MgMnTe₂ [P4̄m2] by r2SCAN+rVV10 => maximum atom-resolved spin moment 4.361 μB